First-principles data

r2SCAN+rVV10 run on La2Cu3Si (P63/mmc), (10-10) surface, 9.5 Å film finished: surface energy = 1.18 J m-2